DFT results

HgCd2S3 [Cc] (at 300 K) was studied in r2SCAN+rVV10, where its phonon frequency below which 50% of the heat is carried equals 38 1/cm and its phonon frequency below which 90% of the heat is carried equals 104 1/cm. Mg<sub>2</sub>Ge<sub>2</sub>As<sub>3</sub>P [C2, monoclinic] (calculated at 600 K) was studied in DFT-r2SCAN, where its phonon frequency below which 50% of the heat is carried equals 44 1/cm and its phonon frequency below which 90% of the heat is carried equals 109 1/cm. Mn<sub>3</sub>Ga<sub>2</sub>O<sub>8</sub> (manganese gallium oxide) [C2/m, monoclinic] (calculated at 300 K) was studied in r2SCAN+U, where its phonon frequency below which 50% of the heat is carried equals 76 1/cm and its phonon frequency below which 90% of the heat is carried equals 217 1/cm. Within DFT-r2SCAN, BaBe(PO<sub>4</sub>)F [Cc, monoclinic] (calculated at 300 K) is found to have a phonon frequency below which 50% of the heat is carried of 58 1/cm and a phonon frequency below which 90% of the heat is carried of 475 1/cm. Within r2SCAN+U, ZnNiFe<sub>4</sub>O<sub>8</sub> (zinc nickel iron oxide) [R3m, rhombohedral] (calculated at 300 K) is found to have a phonon frequency below which 50% of the heat is carried of 65 1/cm and a phonon frequency below which 90% of the heat is carried of 135 1/cm. PdP<sub>2</sub>O<sub>6</sub> [Pmna, orthorhombic] (calculated at 300 K) was studied in DFT-r2SCAN, where its phonon frequency below which 50% of the heat is carried equals 72 1/cm and its phonon frequency below which 90% of the heat is carried equals 191 1/cm. SnBSe<sub>3</sub> [P1, triclinic] (calculated at 300 K) was studied in r2SCAN+rVV10, where its phonon frequency below which 50% of the heat is carried equals 23 1/cm and its phonon frequency below which 90% of the heat is carried equals 82 1/cm. Within r2SCAN+U, Ti<sub>3</sub>V<sub>2</sub>O<sub>9</sub> (titanium vanadium oxide) [C2/c, monoclinic] (calculated at 300 K) is found to have a phonon frequency below which 50% of the heat is carried of 86 1/cm and a phonon frequency below which 90% of the heat is carried of 230 1/cm. neodymium manganite [Pnma, orthorhombic] (calculated at 600 K) was studied in r2SCAN+U, where its phonon frequency below which 50% of the heat is carried equals 69 1/cm and its phonon frequency below which 90% of the heat is carried equals 372 1/cm. LiCrSnS<sub>4</sub> (lithium chromium tin sulfide) [Imma, orthorhombic] (calculated at 300 K) was studied in DFT-r2SCAN, where its phonon frequency below which 50% of the heat is carried equals 51 1/cm and its phonon frequency below which 90% of the heat is carried equals 146 1/cm. M-type GdTaO4 [C2/c] (at 600 K) was studied in DFT-r2SCAN, where its phonon frequency below which 50% of the heat is carried equals 69 1/cm and its phonon frequency below which 90% of the heat is carried equals 379 1/cm. Within DFT-r2SCAN, BaMgSn [Pnma] (at 300 K) is found to have a phonon frequency below which 50% of the heat is carried of 43 1/cm and a phonon frequency below which 90% of the heat is carried of 77 1/cm. Within DFT-r2SCAN, Mg2Zn3SeS4 [I-4m2] (at 300 K) is found to have a phonon frequency below which 50% of the heat is carried of 54 1/cm and a phonon frequency below which 90% of the heat is carried of 104 1/cm. Sr<sub>4</sub>PtO<sub>6</sub> (strontium platinum oxide) [R-3c, rhombohedral] (calculated at 600 K) was studied in DFT-r2SCAN, where its phonon frequency below which 50% of the heat is carried equals 62 1/cm and its phonon frequency below which 90% of the heat is carried equals 173 1/cm. Within DFT-r2SCAN, matlockite-type strontium chlorofluoride [P4/nmm, tetragonal] (calculated at 600 K) is found to have a phonon frequency below which 50% of the heat is carried of 74 1/cm and a phonon frequency below which 90% of the heat is carried of 229 1/cm. Within DFT-r2SCAN, Gd<sub>3</sub>AlCrS<sub>7</sub> (gadolinium aluminum chromium sulfide) [P1, triclinic] (calculated at 600 K) is found to have a phonon frequency below which 50% of the heat is carried of 35 1/cm and a phonon frequency below which 90% of the heat is carried of 76 1/cm. Within r2SCAN+rVV10, Li<sub>2</sub>C<sub>2</sub>N<sub>8</sub>·2H<sub>2</sub>O [P-1, triclinic] (calculated at 300 K) is found to have a phonon frequency below which 50% of the heat is carried of 63 1/cm and a phonon frequency below which 90% of the heat is carried of 140 1/cm. Within DFT-r2SCAN, Ba<sub>5</sub>Ru<sub>2</sub>O<sub>9</sub>Br<sub>2</sub> [P6<sub>3</sub>/mmc, hexagonal] (calculated at 300 K) is found to have a phonon frequency below which 50% of the heat is carried of 42 1/cm and a phonon frequency below which 90% of the heat is carried of 292 1/cm. lithium metaborate dihydrate [Pbca, orthorhombic] (calculated at 300 K) was studied in DFT-r2SCAN, where its phonon frequency below which 50% of the heat is carried equals 57 1/cm and its phonon frequency below which 90% of the heat is carried equals 159 1/cm. Within r2SCAN+U, murdochite-type Mg<sub>6</sub>MnO<sub>8</sub> (calculated at 300 K) is found to have a phonon frequency below which 50% of the heat is carried of 113 1/cm and a phonon frequency below which 90% of the heat is carried of 346 1/cm. Ca2ZnAs2 [Cmc21] (at 600 K) was studied in DFT-r2SCAN, where its phonon frequency below which 50% of the heat is carried equals 49 1/cm and its phonon frequency below which 90% of the heat is carried equals 143 1/cm. Within DFT-r2SCAN, NiRuSe<sub>4</sub> (nickel ruthenium selenide) [P2<sub>1</sub>/c, monoclinic] (calculated at 300 K) is found to have a phonon frequency below which 50% of the heat is carried of 86 1/cm and a phonon frequency below which 90% of the heat is carried of 150 1/cm. Within DFT-r2SCAN, Ca<sub>2</sub>MoN<sub>3</sub> (calcium molybdenum nitride) [P-1, triclinic] (calculated at 600 K) is found to have a phonon frequency below which 50% of the heat is carried of 70 1/cm and a phonon frequency below which 90% of the heat is carried of 339 1/cm. Within DFT-r2SCAN, strontium yttrium oxide [Cmcm, orthorhombic] (calculated at 600 K) is found to have a phonon frequency below which 50% of the heat is carried of 80 1/cm and a phonon frequency below which 90% of the heat is carried of 211 1/cm.